Within r2SCAN meta-GGA, a Ge vacancy near the interface of GeO2 on Ge(001) (5.1 Å into the Ge from interface 1, at a site bonded to 4 Ge) (remark: one site in one model; not converged with the cell's size; the same calculation in HSE06 missed its lab check) is found to have a Hubbard U of the defect level, U_eff, with q = -1 as the middle charge state of 0.12 eV and a Hubbard U of the defect level, U_eff, with q = -2 as the middle charge state of 0.52 eV. Within HISS, Si on C's site near the interface of nitrided SiO2 on 4H-SiC(11-20) (5.3 Å into the 4H-SiC from interface 2, at a site bonded to 4 Si) (remark: one site in one model; the same calculation in HSE06 missed its lab check) is found to have a Hubbard U of the defect level, U_eff, with q = +1 as the middle charge state of 0.49 eV. Within HISS, a C dangling bond (backed by three C) near the interface of SiO2 on diamond(111) (0.9 Å into the diamond from interface 1) (remark: one site in one model; the same calculation in HSE06 failed its lab check on Si and SiC) is found to have a Hubbard U of the defect level, U_eff, with q = 0 as the middle charge state of 3.65 eV. Within r2SCAN meta-GGA, near-interface N_O in an a-Al2O3/a-InGaZnO4 stack (interface 2, depth 0.6 Å into a-InGaZnO4, CN(Al) = 1, CN(Ga) = 1, CN(In) = 1) (remark: one site in one model; not converged with the cell's size; the same calculation in HSE06 missed its lab check) is found to have a Hubbard U of the defect level, U_eff, with q = 0 as the middle charge state of 0.49 eV. a vacancy on the Si site near the interface of the Hf0.5Zr0.5O2/SiO2 layers on Si(001) (4-fold Si-coordinated site in Si, 7.2 Å away from interface 1, where the upper Si(001) face meets SiO2) was studied in TASK (remark: one site in one model; a nearby site is lower; a lower state of another sort isn't counted; the same calculation in HSE06 missed its lab check), where its Hubbard U of the defect level, U_eff, with q = +1 as the middle charge state equals 0.43 eV. an As vacancy near the interface of pseudomorphic Al0.25Ga0.75As on GaAs(001) (6.4 Å into the GaAs from interface 1, site bonded to 4 Ga) was studied in r2SCAN meta-GGA (remark: one site in one model; the same calculation in HSE06 missed its lab check), where its Hubbard U of the defect level, U_eff, with q = +2 as the middle charge state equals -0.24 eV, its Hubbard U of the defect level, U_eff, with q = +1 as the middle charge state equals 0.88 eV and its Hubbard U of the defect level, U_eff, with q = 0 as the middle charge state equals -0.07 eV. Within TASK, hafnium on the silicon site near the interface of o-Hf0.5Zr0.5O2(100) on a-SiO2 (1.2 Å deep in the a-SiO2 layer measured from interface 2, bonded to 4 O) (remark: one site in one model; its rebonding leaves an atom further out short of a bond; involves a charge at which the stack's own anions bond to each other; the same calculation in HSE06 missed its lab check) is found to have a Hubbard U of the defect level, U_eff, with q = +1 as the middle charge state of -0.64 eV. Within HISS, a regular O atom (as a self-trapping site) near the interface of amorphous HfO2 on amorphous In3GaZn2O8 (1.3 Å from interface 1 in a-In3GaZn2O8, coordinated by 1 Hf and 2 In) (remark: one site in one model; the same calculation in HSE06 missed its lab check) is found to have a Hubbard U of the defect level, U_eff, with q = +1 as the middle charge state of -0.68 eV. Within TASK, an Al vacancy near the interface of pseudomorphic Al0.25Ga0.75N on GaN(0001) (Al0.25Ga0.75N side of interface 2, which is the N-polar (000-1) face of GaN, 3.5 Å in, 4 N nearest neighbours) (remark: one site in one model; the same calculation in HSE06 missed its lab check) is found to have a Hubbard U of the defect level, U_eff, with q = -1 as the middle charge state of 0.40 eV and a Hubbard U of the defect level, U_eff, with q = -2 as the middle charge state of 0.40 eV. Si on Hf's site near the interface of monoclinic HfO2(001) on amorphous SiO2 (1.3 Å into monoclinic HfO2 from interface 1, site bonded to 7 O) was studied in HSE06 hybrid DFT (remark: one site in one model; involves a charge at which the stack's own anions bond to each other; this method missed its lab check), where its Hubbard U of the defect level, U_eff, with q = +1 as the middle charge state equals -0.47 eV. Within r2SCAN meta-GGA, interstitially incorporated O close to where an amorphous Al2O3 film meets bixbyite-phase In2O3(001) (0.0 Å into the amorphous Al2O3 from interface 2, bonded to 2 Al + 1 O at charge +2, bonded to 4 In at charge -2) (remark: one site in one model; the defect moves or rebonds away from this site; its depth differs with its charge; the same calculation in HSE06 missed its lab check) is found to have a Hubbard U of the defect level, U_eff, with q = -1 as the middle charge state of -0.65 eV. Within HSE06 hybrid DFT, interstitial K near the interface of Si4O5N2 on Si(001) (0.3 Å into the Si from interface 2, bonded to 1 H + 2 N + 6 O at charge +1, bonded to 1 H + 2 N + 2 O + 2 Si at charge -1) (remark: one site in one model; includes a wider rearrangement of the stack; its depth differs with its charge; this method missed its lab check) is found to have a Hubbard U of the defect level, U_eff, with q = 0 as the middle charge state of -2.11 eV.